First-principles data

fergusonite yttrium orthoniobate in C2/c, $\mathrm{Sc_{Nb}}$, site fraction 1/4 | DFT-HSE06 | computed widest gap near the Fermi level 3.164 eV | computed gap between filled and empty levels 1.865 eV | net spin moment of the cell 2 μB | largest spin moment on one atom 0.806 μB [measured: undoped YNbO4 (C2/c): optical gap = 4.4 eV (luminescence excitation spectrum)]
ordered InSe$_{0.75}$S$_{0.25}$, $\mathrm{Cl_{Se}}$ (site 3 of 3) in a sheet, site fraction 1/12 | r2SCAN+D3(BJ) | computed widest gap near the Fermi level 1.927 eV | computed gap between filled and empty levels 0.000 eV